Relaxed structures from a DFT study of the etch step (*Ge)2(*GeH)Ge(OH) + HBr(g) → (*Ge)2GeBr(OH) + *GeH2 (HBr breaking the Ge-Ge dimer bond) on Ge(100)-(2×1), with one OH and one H on each dimer, and every OH on the same side of the row

They can include metastable forms, forms that only their symmetry keeps from distorting, and reference structures, such as a clean host or a free molecule. Many lattices were held, and may come from another functional. Learned potentials proposed many of the starting structures, and made any amorphous part.

A slab (1 Br, 56 Ge, 25 H and 4 O atoms), relaxed in r2SCAN+rVV10 with the first 32 atoms held:
86
Lattice="11.3135 0 0 0 11.3135 0 0 0 27.5" pbc="T T F"
H 3.679 0.85 6.012
H 9.329 0.845 6
H 4.81 1.982 6.005
H 10.466 1.981 6.005
H 0.845 3.673 6
H 6.507 3.678 6.012
H 1.98 4.81 6.005
H 7.639 4.811 6.005
H 3.673 6.502 6
H 9.335 6.507 6.012
H 4.809 7.637 6.005
H 10.467 7.639 6.005
H 0.85 9.335 6.012
H 6.502 9.33 6
H 1.982 10.467 6.005
H 7.637 10.466 6.005
Ge 2.828 0 6.94
Ge 8.485 0 6.94
Ge 0 2.828 6.94
Ge 5.657 2.828 6.94
Ge 2.828 5.657 6.94
Ge 8.485 5.657 6.94
Ge 0 8.485 6.94
Ge 5.657 8.485 6.94
Ge 1.414 1.414 8.354
Ge 7.071 1.414 8.354
Ge 4.243 4.243 8.354
Ge 9.899 4.243 8.354
Ge 1.414 7.071 8.354
Ge 7.071 7.071 8.354
Ge 4.243 9.899 8.354
Ge 9.899 9.899 8.354
Ge 5.672 -0.001 9.758
Ge 11.293 0.02 9.764
Ge 2.83 2.844 9.767
Ge 8.508 2.801 9.769
Ge 0.01 5.647 9.766
Ge 5.63 5.681 9.765
Ge 2.847 8.459 9.767
Ge 8.472 8.484 9.767
Ge 4.278 1.441 11.14
Ge 7.065 4.242 11.097
Ge 9.886 7.052 11.148
Ge 1.414 9.896 11.098
Ge 1.432 4.254 11.218
Ge 7.07 9.9 11.205
Ge 9.903 1.408 11.264
Ge 4.24 7.066 11.269
Ge 8.461 5.601 12.524
Ge 0 8.488 12.492
Ge 2.853 11.304 12.452
Ge 5.707 2.859 12.551
Ge 0.031 2.857 12.667
Ge 2.81 5.65 12.725
Ge 5.654 8.528 12.678
Ge 8.461 11.279 12.683
Ge 1.495 1.348 13.955
Ge 7.029 1.433 14.039
Ge 9.863 4.271 14.034
Ge 1.336 7.144 14.043
Ge 7.164 7.079 13.978
Ge 9.96 9.845 14.036
Ge 4.169 9.973 14.029
Ge 4.267 4.141 14.076
Ge 0.568 10.804 15.229
Ge 5.156 0.49 15.314
Ge 3.338 2.232 15.309
Ge 5.578 5.811 15.313
Ge 10.798 6.147 15.302
Ge 9.045 7.953 15.291
Ge 2.309 9.007 15.288
Ge 8.679 2.617 15.376
H 9.742 1.564 15.728
O 4.359 7.053 15.797
H 8.115 3.174 16.677
H 4.08 6.903 16.709
H 5.522 0.108 16.764
H 11.159 5.79 16.761
H 2.575 8.753 16.788
O 0.308 0.156 16.895
O 2.799 2.687 16.96
O 8.625 8.503 16.953
H 2.094 2.089 17.246
Br 6.461 5.295 17.441
H 8.123 7.821 17.418
H 11.114 10.865 17.451

A slab (1 Br, 56 Ge, 25 H and 4 O atoms), relaxed in r2SCAN+rVV10 with the first 32 atoms held:
86
Lattice="11.3135 0 0 0 11.3135 0 0 0 27.5" pbc="T T F"
H 3.679 0.85 6.012
H 9.329 0.845 6
H 4.81 1.982 6.005
H 10.466 1.981 6.005
H 0.845 3.673 6
H 6.507 3.678 6.012
H 1.98 4.81 6.005
H 7.639 4.811 6.005
H 3.673 6.502 6
H 9.335 6.507 6.012
H 4.809 7.637 6.005
H 10.467 7.639 6.005
H 0.85 9.335 6.012
H 6.502 9.33 6
H 1.982 10.467 6.005
H 7.637 10.466 6.005
Ge 2.828 0 6.94
Ge 8.485 0 6.94
Ge 0 2.828 6.94
Ge 5.657 2.828 6.94
Ge 2.828 5.657 6.94
Ge 8.485 5.657 6.94
Ge 0 8.485 6.94
Ge 5.657 8.485 6.94
Ge 1.414 1.414 8.354
Ge 7.071 1.414 8.354
Ge 4.243 4.243 8.354
Ge 9.899 4.243 8.354
Ge 1.414 7.071 8.354
Ge 7.071 7.071 8.354
Ge 4.243 9.899 8.354
Ge 9.899 9.899 8.354
Ge 11.288 0.021 9.765
Ge 8.497 2.804 9.767
Ge 2.81 2.851 9.765
Ge 0.03 5.642 9.763
Ge 5.633 5.676 9.766
Ge 2.842 8.458 9.766
Ge 8.466 8.508 9.766
Ge 5.685 11.3 9.763
Ge 4.261 1.431 11.101
Ge 7.059 4.234 11.107
Ge 9.917 7.085 11.098
Ge 1.404 9.893 11.1
Ge 9.89 1.408 11.26
Ge 1.421 4.248 11.259
Ge 4.234 7.061 11.26
Ge 7.076 9.908 11.258
Ge 8.523 5.63 12.433
Ge 2.865 11.286 12.43
Ge 5.641 2.849 12.523
Ge 11.301 8.504 12.51
Ge 8.479 0.004 12.745
Ge 11.31 2.831 12.694
Ge 2.827 5.652 12.746
Ge 5.655 8.485 12.69
Ge 1.508 1.331 13.926
Ge 7.168 6.992 13.926
Ge 9.838 4.304 14.024
Ge 1.333 7.143 14.04
Ge 4.186 9.963 14.015
Ge 6.989 1.49 14.054
Ge 4.296 4.184 14.121
Ge 9.949 9.839 14.099
Ge 0.594 10.812 15.237
Ge 5.139 0.493 15.307
Ge 3.327 2.239 15.281
Ge 7.98 3.348 15.298
Ge 6.253 5.175 15.258
Ge 10.792 6.161 15.299
Ge 8.985 7.91 15.278
Ge 2.33 8.997 15.284
H 8.376 3.002 16.746
H 11.159 5.776 16.75
H 2.699 8.656 16.746
H 5.496 0.08 16.75
O 0.388 0.263 16.873
O 2.725 2.595 16.946
O 6.059 5.968 16.874
O 8.422 8.303 16.939
H 2.007 1.977 17.16
H 7.696 7.703 17.173
H 5.68 5.353 17.519
H 11.298 10.978 17.513
Br 5.25 3.004 18.486
H 6.569 3.155 19.009

A slab (1 Br, 56 Ge, 25 H and 4 O atoms), relaxed in r2SCAN+rVV10 with the first 32 atoms held:
86
Lattice="11.3135 0 0 0 11.3135 0 0 0 27.5" pbc="T T F"
H 3.679 0.85 6.012
H 9.329 0.845 6
H 4.81 1.982 6.005
H 10.466 1.981 6.005
H 0.845 3.673 6
H 6.507 3.678 6.012
H 1.98 4.81 6.005
H 7.639 4.811 6.005
H 3.673 6.502 6
H 9.335 6.507 6.012
H 4.809 7.637 6.005
H 10.467 7.639 6.005
H 0.85 9.335 6.012
H 6.502 9.33 6
H 1.982 10.467 6.005
H 7.637 10.466 6.005
Ge 2.828 0 6.94
Ge 8.485 0 6.94
Ge 0 2.828 6.94
Ge 5.657 2.828 6.94
Ge 2.828 5.657 6.94
Ge 8.485 5.657 6.94
Ge 0 8.485 6.94
Ge 5.657 8.485 6.94
Ge 1.414 1.414 8.354
Ge 7.071 1.414 8.354
Ge 4.243 4.243 8.354
Ge 9.899 4.243 8.354
Ge 1.414 7.071 8.354
Ge 7.071 7.071 8.354
Ge 4.243 9.899 8.354
Ge 9.899 9.899 8.354
Ge 11.291 0.019 9.764
Ge 2.811 2.849 9.767
Ge 8.498 2.803 9.767
Ge 0.028 5.641 9.763
Ge 5.633 5.676 9.766
Ge 2.843 8.459 9.766
Ge 8.467 8.507 9.766
Ge 5.684 11.299 9.764
Ge 4.259 1.428 11.104
Ge 7.059 4.233 11.105
Ge 9.914 7.081 11.097
Ge 1.405 9.89 11.1
Ge 9.891 1.406 11.259
Ge 1.42 4.246 11.26
Ge 4.235 7.062 11.26
Ge 7.075 9.905 11.257
Ge 8.52 5.628 12.436
Ge 2.862 11.285 12.435
Ge 5.644 2.844 12.521
Ge 11.304 8.496 12.504
Ge 8.482 0 12.742
Ge 11.312 2.826 12.697
Ge 2.83 5.651 12.744
Ge 5.656 8.483 12.694
Ge 1.506 1.327 13.938
Ge 7.167 6.99 13.935
Ge 9.84 4.304 14.023
Ge 1.337 7.141 14.039
Ge 4.186 9.962 14.018
Ge 6.994 1.487 14.054
Ge 4.299 4.182 14.116
Ge 9.955 9.835 14.086
Ge 0.59 10.803 15.243
Ge 5.143 0.491 15.308
Ge 3.332 2.242 15.281
Ge 7.985 3.345 15.298
Ge 6.253 5.169 15.262
Ge 10.796 6.161 15.299
Ge 8.991 7.914 15.274
Ge 2.333 8.992 15.288
H 8.382 3.001 16.747
H 2.7 8.651 16.75
H 5.498 0.08 16.752
H 11.157 5.782 16.753
O 0.365 0.238 16.882
O 2.742 2.621 16.946
O 6.049 5.954 16.88
O 8.446 8.332 16.937
H 2.023 2.013 17.175
H 7.725 7.737 17.191
H 5.678 5.332 17.522
H 11.257 10.949 17.507
Br 5.287 2.979 18.462
H 6.622 3.102 18.948

A slab (1 Br, 56 Ge, 25 H and 4 O atoms), relaxed in r2SCAN+rVV10 with the first 32 atoms held:
86
Lattice="11.3135 0 0 0 11.3135 0 0 0 27.5" pbc="T T F"
H 3.679 0.85 6.012
H 9.329 0.845 6
H 4.81 1.982 6.005
H 10.466 1.981 6.005
H 0.845 3.673 6
H 6.507 3.678 6.012
H 1.98 4.81 6.005
H 7.639 4.811 6.005
H 3.673 6.502 6
H 9.335 6.507 6.012
H 4.809 7.637 6.005
H 10.467 7.639 6.005
H 0.85 9.335 6.012
H 6.502 9.33 6
H 1.982 10.467 6.005
H 7.637 10.466 6.005
Ge 2.828 0 6.94
Ge 8.485 0 6.94
Ge 0 2.828 6.94
Ge 5.657 2.828 6.94
Ge 2.828 5.657 6.94
Ge 8.485 5.657 6.94
Ge 0 8.485 6.94
Ge 5.657 8.485 6.94
Ge 1.414 1.414 8.354
Ge 7.071 1.414 8.354
Ge 4.243 4.243 8.354
Ge 9.899 4.243 8.354
Ge 1.414 7.071 8.354
Ge 7.071 7.071 8.354
Ge 4.243 9.899 8.354
Ge 9.899 9.899 8.354
Ge 5.674 -0.001 9.758
Ge 11.291 0.021 9.765
Ge 2.829 2.846 9.766
Ge 8.504 2.803 9.769
Ge 0.009 5.649 9.765
Ge 5.629 5.683 9.766
Ge 2.845 8.46 9.766
Ge 8.471 8.484 9.767
Ge 4.279 1.444 11.136
Ge 7.061 4.243 11.1
Ge 9.884 7.052 11.149
Ge 1.41 9.893 11.097
Ge 1.43 4.257 11.218
Ge 7.069 9.9 11.205
Ge 9.899 1.411 11.262
Ge 4.237 7.069 11.268
Ge 2.856 11.302 12.441
Ge 8.461 5.599 12.525
Ge 11.307 8.491 12.496
Ge 5.7 2.864 12.555
Ge 0.026 2.862 12.663
Ge 2.807 5.654 12.725
Ge 5.652 8.529 12.678
Ge 8.457 11.282 12.684
Ge 1.497 1.351 13.933
Ge 7.024 1.439 14.041
Ge 9.865 4.275 14.041
Ge 1.333 7.15 14.046
Ge 7.161 7.077 13.975
Ge 9.956 9.854 14.041
Ge 4.168 9.978 14.027
Ge 4.256 4.147 14.079
Ge 0.571 10.818 15.218
Ge 5.148 0.498 15.313
Ge 3.324 2.233 15.304
Ge 5.569 5.818 15.314
Ge 10.796 6.158 15.307
Ge 9.038 7.959 15.29
Ge 2.306 9.017 15.283
Ge 8.668 2.631 15.382
H 9.723 1.58 15.761
O 4.353 7.066 15.792
H 8.088 3.204 16.67
H 4.075 6.923 16.706
H 5.505 0.116 16.766
H 11.151 5.806 16.77
H 2.573 8.772 16.784
O 0.346 0.202 16.878
O 2.756 2.664 16.951
O 8.613 8.5 16.952
H 2.046 2.058 17.211
Br 6.439 5.309 17.448
H 8.113 7.814 17.415
H 11.151 10.932 17.454

A slab (1 Br, 56 Ge, 25 H and 4 O atoms), relaxed in r2SCAN+rVV10 with the first 32 atoms held:
86
Lattice="11.3135 0 0 0 11.3135 0 0 0 27.5" pbc="T T F"
H 3.678 0.85 6.012
H 9.329 0.845 6
H 4.81 1.982 6.005
H 10.466 1.981 6.005
H 0.845 3.673 6
H 6.507 3.678 6.011
H 1.98 4.81 6.005
H 7.639 4.81 6.005
H 3.673 6.502 6
H 9.335 6.507 6.012
H 4.809 7.638 6.005
H 10.467 7.639 6.005
H 0.85 9.335 6.012
H 6.502 9.33 6
H 1.982 10.467 6.005
H 7.637 10.466 6.005
Ge 2.828 0 6.94
Ge 8.485 0 6.94
Ge 0 2.828 6.94
Ge 5.657 2.828 6.94
Ge 2.828 5.657 6.94
Ge 8.485 5.657 6.94
Ge 0 8.485 6.94
Ge 5.657 8.485 6.94
Ge 1.414 1.414 8.354
Ge 7.071 1.414 8.354
Ge 4.243 4.243 8.354
Ge 9.899 4.243 8.354
Ge 1.414 7.071 8.354
Ge 7.071 7.071 8.354
Ge 4.243 9.899 8.354
Ge 9.899 9.899 8.354
Ge 11.289 0.023 9.766
Ge 2.829 2.845 9.766
Ge 8.505 2.804 9.769
Ge 0.009 5.647 9.764
Ge 5.629 5.683 9.767
Ge 2.844 8.462 9.767
Ge 8.471 8.483 9.768
Ge 5.672 11.312 9.758
Ge 4.276 1.442 11.138
Ge 7.063 4.244 11.1
Ge 9.884 7.05 11.149
Ge 1.41 9.898 11.1
Ge 1.429 4.255 11.217
Ge 7.068 9.899 11.205
Ge 9.898 1.413 11.266
Ge 4.238 7.071 11.269
Ge 5.701 2.863 12.55
Ge 8.461 5.6 12.529
Ge 11.31 8.488 12.492
Ge 2.851 11.307 12.452
Ge 0.027 2.863 12.669
Ge 2.805 5.654 12.721
Ge 5.652 8.531 12.68
Ge 8.456 11.283 12.684
Ge 1.491 1.351 13.953
Ge 7.021 1.44 14.041
Ge 9.864 4.277 14.045
Ge 1.334 7.147 14.046
Ge 7.159 7.078 13.979
Ge 9.959 9.85 14.032
Ge 4.167 9.977 14.031
Ge 4.258 4.147 14.068
Ge 0.568 10.805 15.224
Ge 5.146 0.5 15.316
Ge 3.329 2.244 15.305
Ge 5.572 5.806 15.311
Ge 10.797 6.158 15.31
Ge 9.04 7.962 15.287
Ge 2.309 9.01 15.286
Ge 8.688 2.606 15.374
H 9.755 1.542 15.674
O 4.36 7.047 15.816
H 8.16 3.127 16.705
H 4.102 6.903 16.735
H 5.513 0.117 16.766
H 11.156 5.805 16.77
H 2.574 8.763 16.787
O 0.313 0.15 16.893
O 8.623 8.52 16.946
O 2.787 2.712 16.951
H 2.094 2.107 17.252
Br 6.466 5.255 17.423
H 8.146 7.831 17.427
H 11.086 10.875 17.434

A slab (56 Ge, 24 H and 4 O atoms), relaxed in r2SCAN+rVV10 with the first 32 atoms held:
84
Lattice="11.3135 0 0 0 11.3135 0 0 0 27.5" pbc="T T F"
H 3.679 0.85 6.012
H 9.329 0.845 6
H 4.81 1.982 6.005
H 10.466 1.981 6.005
H 0.845 3.673 6
H 6.507 3.678 6.012
H 1.98 4.81 6.005
H 7.639 4.811 6.005
H 3.673 6.502 6
H 9.335 6.507 6.012
H 4.809 7.637 6.005
H 10.467 7.639 6.005
H 0.85 9.335 6.012
H 6.502 9.33 6
H 1.982 10.467 6.005
H 7.637 10.466 6.005
Ge 2.828 0 6.94
Ge 8.485 0 6.94
Ge 0 2.828 6.94
Ge 5.657 2.828 6.94
Ge 2.828 5.657 6.94
Ge 8.485 5.657 6.94
Ge 0 8.485 6.94
Ge 5.657 8.485 6.94
Ge 1.414 1.414 8.354
Ge 7.071 1.414 8.354
Ge 4.243 4.243 8.354
Ge 9.899 4.243 8.354
Ge 1.414 7.071 8.354
Ge 7.071 7.071 8.354
Ge 4.243 9.899 8.354
Ge 9.899 9.899 8.354
Ge 11.292 0.023 9.764
Ge 2.807 2.849 9.767
Ge 8.504 2.809 9.765
Ge 0.021 5.636 9.764
Ge 5.634 5.68 9.763
Ge 2.846 8.467 9.766
Ge 8.465 8.505 9.766
Ge 5.678 11.293 9.763
Ge 4.241 1.41 11.101
Ge 7.067 4.243 11.097
Ge 9.898 7.068 11.102
Ge 1.409 9.9 11.102
Ge 9.9 1.415 11.258
Ge 1.413 4.245 11.259
Ge 4.242 7.074 11.258
Ge 7.072 9.902 11.258
Ge 5.663 2.82 12.469
Ge 8.488 5.647 12.472
Ge 11.312 8.482 12.475
Ge 2.831 11.306 12.475
Ge 8.485 0.005 12.719
Ge 11.31 2.833 12.717
Ge 2.826 5.663 12.715
Ge 5.655 8.491 12.716
Ge 1.484 1.346 14.018
Ge 7.004 1.49 14.031
Ge 4.314 4.172 14.011
Ge 9.827 4.314 14.035
Ge 7.139 6.998 14.013
Ge 1.344 7.146 14.027
Ge 9.966 9.83 14.026
Ge 4.173 9.971 14.033
Ge 5.151 0.514 15.295
Ge 3.365 2.288 15.259
Ge 7.973 3.344 15.3
Ge 6.187 5.114 15.263
Ge 10.806 6.171 15.292
Ge 9.014 7.936 15.263
Ge 2.318 8.997 15.296
Ge 0.534 10.773 15.266
H 8.338 2.97 16.747
H 5.516 0.15 16.751
H 11.17 5.813 16.75
H 2.68 8.622 16.751
O 2.777 2.68 16.92
O 5.586 5.496 16.921
O 8.408 8.289 16.926
O 11.261 11.158 16.929
H 0.57 0.42 17.392
H 3.382 3.283 17.369
H 6.21 6.06 17.395
H 9.02 8.857 17.411

A slab (56 Ge, 24 H and 4 O atoms), relaxed in r2SCAN+rVV10 with the first 32 atoms held:
84
Lattice="11.3135 0 0 0 11.3135 0 0 0 27.5" pbc="T T F"
H 3.679 0.85 6.012
H 9.329 0.845 6
H 4.81 1.982 6.005
H 10.466 1.981 6.005
H 0.845 3.673 6
H 6.507 3.678 6.012
H 1.98 4.81 6.005
H 7.639 4.811 6.005
H 3.673 6.502 6
H 9.335 6.507 6.012
H 4.809 7.637 6.005
H 10.467 7.639 6.005
H 0.85 9.335 6.012
H 6.502 9.33 6
H 1.982 10.467 6.005
H 7.637 10.466 6.005
Ge 2.828 0 6.94
Ge 8.485 0 6.94
Ge 0 2.828 6.94
Ge 5.657 2.828 6.94
Ge 2.828 5.657 6.94
Ge 8.485 5.657 6.94
Ge 0 8.485 6.94
Ge 5.657 8.485 6.94
Ge 1.414 1.414 8.354
Ge 7.071 1.414 8.354
Ge 4.243 4.243 8.354
Ge 9.899 4.243 8.354
Ge 1.414 7.071 8.354
Ge 7.071 7.071 8.354
Ge 4.243 9.899 8.354
Ge 9.899 9.899 8.354
Ge 11.291 0.023 9.764
Ge 2.807 2.849 9.767
Ge 8.504 2.809 9.765
Ge 0.02 5.636 9.764
Ge 5.635 5.679 9.763
Ge 2.847 8.466 9.765
Ge 8.465 8.505 9.767
Ge 5.677 11.293 9.763
Ge 4.24 1.41 11.101
Ge 7.066 4.24 11.1
Ge 9.896 7.067 11.102
Ge 1.409 9.898 11.1
Ge 9.9 1.416 11.258
Ge 1.414 4.245 11.26
Ge 4.243 7.072 11.257
Ge 7.071 9.901 11.258
Ge 5.66 2.818 12.473
Ge 8.488 5.644 12.474
Ge 0.002 8.477 12.474
Ge 2.831 11.302 12.473
Ge 8.485 0.005 12.718
Ge 11.311 2.832 12.719
Ge 2.827 5.662 12.718
Ge 5.655 8.488 12.716
Ge 1.484 1.341 14.014
Ge 7.004 1.488 14.031
Ge 4.311 4.17 14.016
Ge 9.828 4.311 14.037
Ge 7.14 6.998 14.015
Ge 1.345 7.144 14.031
Ge 9.968 9.829 14.019
Ge 4.174 9.969 14.033
Ge 5.151 0.512 15.293
Ge 3.363 2.281 15.259
Ge 7.971 3.342 15.301
Ge 6.187 5.112 15.261
Ge 10.806 6.17 15.294
Ge 9.018 7.938 15.26
Ge 2.317 8.999 15.297
Ge 0.533 10.771 15.263
H 5.515 0.152 16.751
H 8.325 2.976 16.752
H 11.168 5.815 16.754
H 2.677 8.63 16.753
O 2.769 2.653 16.923
O 5.594 5.494 16.922
O 8.427 8.311 16.924
O 11.259 11.16 16.924
H 0.556 0.443 17.376
H 3.379 3.241 17.387
H 6.2 6.089 17.38
H 9.033 8.906 17.383

A slab (1 Br, 56 Ge, 25 H and 4 O atoms), relaxed in r2SCAN+rVV10 with the first 32 atoms held:
86
Lattice="11.3135 0 0 0 11.3135 0 0 0 27.5" pbc="T T F"
H 3.679 0.85 6.012
H 9.329 0.845 6
H 4.81 1.982 6.005
H 10.466 1.981 6.005
H 0.845 3.673 6
H 6.507 3.678 6.012
H 1.98 4.81 6.005
H 7.639 4.811 6.005
H 3.673 6.502 6
H 9.335 6.507 6.012
H 4.809 7.637 6.005
H 10.467 7.639 6.005
H 0.85 9.335 6.012
H 6.502 9.33 6
H 1.982 10.467 6.005
H 7.637 10.466 6.005
Ge 2.828 0 6.94
Ge 8.485 0 6.94
Ge 0 2.828 6.94
Ge 5.657 2.828 6.94
Ge 2.828 5.657 6.94
Ge 8.485 5.657 6.94
Ge 0 8.485 6.94
Ge 5.657 8.485 6.94
Ge 1.414 1.414 8.354
Ge 7.071 1.414 8.354
Ge 4.243 4.243 8.354
Ge 9.899 4.243 8.354
Ge 1.414 7.071 8.354
Ge 7.071 7.071 8.354
Ge 4.243 9.899 8.354
Ge 9.899 9.899 8.354
Ge 11.294 0.019 9.763
Ge 8.501 2.812 9.767
Ge 2.808 2.852 9.767
Ge 0.023 5.638 9.763
Ge 5.633 5.678 9.767
Ge 2.848 8.461 9.766
Ge 8.467 8.504 9.765
Ge 5.679 11.293 9.76
Ge 4.244 1.412 11.095
Ge 7.062 4.242 11.108
Ge 9.91 7.078 11.102
Ge 1.41 9.89 11.099
Ge 9.9 1.417 11.251
Ge 1.421 4.255 11.261
Ge 4.234 7.059 11.266
Ge 7.069 9.897 11.252
Ge 5.638 2.832 12.486
Ge 8.497 5.655 12.466
Ge 0.023 8.466 12.491
Ge 2.835 11.3 12.455
Ge 0.009 2.833 12.702
Ge 5.639 8.49 12.708
Ge 8.489 11.309 12.703
Ge 2.817 5.665 12.756
Ge 1.496 1.346 13.989
Ge 6.988 1.46 14.006
Ge 9.861 4.332 14.019
Ge 7.162 7.039 14.009
Ge 9.973 9.831 14.006
Ge 4.156 9.959 14.024
Ge 4.259 4.142 14.078
Ge 1.35 7.147 14.092
Ge 6.27 5.057 15.112
Ge 0.53 10.796 15.244
Ge 5.161 0.47 15.293
Ge 3.37 2.21 15.314
Ge 8.029 3.288 15.253
Ge 10.796 6.174 15.333
Ge 9.033 7.962 15.285
Ge 2.307 9.026 15.325
H 5.548 0.1 16.74
H 8.297 3.017 16.747
H 11.1 5.788 16.791
H 2.68 8.735 16.789
O 8.47 8.41 16.932
O 11.251 11.238 16.889
O 2.889 2.413 17.022
Br 2.913 5.649 17.005
O 5.869 5.559 16.982
H 4.814 5.626 17.09
H 2.766 3.368 17.209
H 0.574 0.497 17.339
H 9.073 9.047 17.336
H 6.193 4.925 17.637

A slab (56 Ge, 24 H and 4 O atoms), relaxed in r2SCAN+rVV10 with the first 32 atoms held:
84
Lattice="11.3135 0 0 0 11.3135 0 0 0 27.5" pbc="T T F"
H 3.679 0.85 6.012
H 9.329 0.845 6
H 4.81 1.982 6.005
H 10.466 1.981 6.005
H 0.845 3.673 6
H 6.507 3.678 6.012
H 1.98 4.81 6.005
H 7.639 4.811 6.005
H 3.673 6.502 6
H 9.335 6.507 6.012
H 4.809 7.637 6.005
H 10.467 7.639 6.005
H 0.85 9.335 6.012
H 6.502 9.33 6
H 1.982 10.467 6.005
H 7.637 10.466 6.005
Ge 2.828 0 6.94
Ge 8.485 0 6.94
Ge 0 2.828 6.94
Ge 5.657 2.828 6.94
Ge 2.828 5.657 6.94
Ge 8.485 5.657 6.94
Ge 0 8.485 6.94
Ge 5.657 8.485 6.94
Ge 1.414 1.414 8.354
Ge 7.071 1.414 8.354
Ge 4.243 4.243 8.354
Ge 9.899 4.243 8.354
Ge 1.414 7.071 8.354
Ge 7.071 7.071 8.354
Ge 4.243 9.899 8.354
Ge 9.899 9.899 8.354
Ge 11.291 0.023 9.764
Ge 2.807 2.849 9.767
Ge 8.505 2.81 9.765
Ge 0.02 5.635 9.763
Ge 5.634 5.681 9.764
Ge 2.848 8.468 9.765
Ge 8.464 8.505 9.766
Ge 5.676 11.291 9.763
Ge 4.241 1.41 11.1
Ge 7.069 4.246 11.099
Ge 9.897 7.067 11.1
Ge 1.412 9.902 11.101
Ge 9.899 1.417 11.259
Ge 1.411 4.244 11.259
Ge 4.244 7.076 11.258
Ge 7.069 9.9 11.258
Ge 5.666 2.817 12.465
Ge 8.486 5.653 12.478
Ge 0.004 8.477 12.466
Ge 2.831 11.308 12.478
Ge 8.483 0.004 12.715
Ge 11.309 2.833 12.723
Ge 2.826 5.663 12.71
Ge 5.656 8.49 12.722
Ge 1.483 1.346 14.027
Ge 7.001 1.487 14.034
Ge 4.313 4.168 13.998
Ge 9.825 4.315 14.037
Ge 7.141 7.003 14.029
Ge 1.344 7.142 14.024
Ge 9.968 9.825 14.007
Ge 4.173 9.974 14.036
Ge 5.147 0.516 15.302
Ge 3.366 2.294 15.263
Ge 7.972 3.343 15.301
Ge 6.181 5.11 15.26
Ge 10.807 6.172 15.295
Ge 9.024 7.946 15.268
Ge 2.318 8.995 15.294
Ge 0.529 10.763 15.257
H 8.342 2.969 16.747
H 5.511 0.147 16.756
H 11.178 5.813 16.751
H 2.676 8.625 16.751
O 2.802 2.715 16.923
O 5.551 5.469 16.913
O 8.45 8.341 16.932
O 11.22 11.122 16.913
H 3.408 3.341 17.339
H 0.525 0.354 17.414
H 6.191 5.981 17.424
H 9.056 8.957 17.365
